niobium (Im-3m), Ru in an interstitial position by PBEsol on r2SCAN geometries (remark: not checked against measurements) → heat of solution of Ru from bulk ruthenium 2.77 eV
amorphous SiO2 with one OH group per six Si atoms (Si36O75H6 model), one H2 molecule, at one cell's lowest site, centred 2.58 Å from the nearest atom of the undisturbed glass, closest contact H to H 2.48 Å by PBE0-D3(BJ) on r2SCAN+rVV10 geometries (remark: not checked against measurements; the glass is a bond-switching model) → incorporation energy relative to the isolated gas species (negative if bound) -0.14 eV
amorphous Si4O5N2 network, one Cl2 molecule, at one cell's lowest site, centred 2.72 Å from the nearest atom of the undisturbed glass, closest contact Cl to O 2.82 Å by r2SCAN+rVV10 (remark: not checked against measurements; a learned potential made the glass; for the intact gas, which may also react with the glass) → incorporation energy relative to the isolated gas species (negative if bound) 0.04 eV, zero-point energy correction to the solution energy 0.04 eV
additional Co atom in carbon-doped oxide (SiCOH) with one methyl per Si atom, charge +1, Fermi level at mid-gap, mean over cells' lowest sites by r2SCAN+rVV10 on r2SCAN geometries (remark: not checked against measurements; the glass is a bond-switching model) → heat of solution relative to bulk Co 2.82 eV, solution energy relative to a free Co atom -2.07 eV
osmium (P63/mmc), O in an interstitial position, most stable site, O next to 4 Os, O taken from H2O with release of H2 by r²SCAN (remark: this method missed its lab check on heats of solution) → E_sol (no ZPE) 5.02 eV, heat of solution with zero-point correction 4.85 eV
interstitial Zn in amorphous Al3O3N, charge +1, Fermi level at mid-gap, mean over cells' lowest sites by r²SCAN (remark: not checked against measurements; a learned potential made the glass; the glass settled further in some cells) → heat of solution relative to bulk Zn 2.20 eV, solution energy relative to a free Zn atom 0.73 eV
interstitial Al in amorphous W64B20N16, relaxed from the largest voids, mean over sites by PBEsol on r2SCAN geometries (remark: not checked against measurements; a learned potential made the glass) → heat of solution relative to bulk Al 0.35 eV
interstitial La in amorphous Al2O3, charge +1, Fermi level at mid-gap, mean over cells' lowest sites by PBEsol on r2SCAN geometries (remark: not checked against measurements; a learned potential made the glass; charge or spin leaves the guest in some cells) → heat of solution relative to bulk La -1.43 eV, solution energy relative to a free La atom -6.17 eV
interstitial Sn in amorphous Ta4N5, relaxed from the largest voids, mean over sites by r²SCAN (remark: not checked against measurements; a learned potential made the glass; the glass settled further at some sites) → heat of solution relative to bulk Sn 1.98 eV
nickel monoaluminide (Pm-3m), Ag on the Al site by PBEsol on r2SCAN geometries (remark: not checked against measurements) → defect formation energy of dissolved Ag, chemical potentials fixed by bulk Ag and bulk Al 1.69 eV
ruthenium aluminide (Pm-3m), Co on the Ru site by optB86b-vdW on r2SCAN geometries (remark: not checked against measurements) → defect formation energy of dissolved Co, chemical potentials fixed by bulk Co and bulk Ru 0.10 eV
TiN (Fm-3m), Mn on Ti's site, rich limits set by the pure elements or spontaneous vacancies, ignoring other compounds by optB86b-vdW on r2SCAN geometries (remark: not checked against measurements) → E_sol(Mn), Ti-rich, μ_Mn = E_bulk(Mn) 2.53 eV, E_sol(Mn), N-rich, μ_Mn = E_bulk(Mn) 0.02 eV
amorphous GeS2, one He atom, at one cell's lowest site, centred 3.74 Å from the nearest atom of the undisturbed glass, closest contact He to S 3.74 Å by rev-vdW-DF2 on r2SCAN+rVV10 geometries (remark: not checked against measurements; a learned potential made the glass) → incorporation energy relative to the isolated gas species (negative if bound) -0.05 eV
additional Mo atom in carbon-doped oxide (SiCOH) with one methyl per Si atom, charge 0, mean over cells' lowest sites by r²SCAN (remark: not checked against measurements; the glass is a bond-switching model) → heat of solution relative to bulk Mo 4.63 eV, solution energy relative to a free Mo atom -0.98 eV
an extra Ga atom in amorphous SiBCN with 8% H, charge +3, Fermi level at mid-gap, mean over cells' lowest sites by HSE06 on r2SCAN geometries (remark: not checked against measurements; the glass is a bond-switching model; the guest binds to a flaw of the glass in some cells; the glass settled further in some cells) → solution energy relative to a free Ga atom -0.55 eV
interstitial Ag in amorphous SiO2, charge -1, Fermi level at mid-gap, mean over cells' lowest sites by DD-PBE0 on r2SCAN geometries (remark: not checked against measurements; a learned potential made the glass) → solution energy relative to a free Ag atom 3.19 eV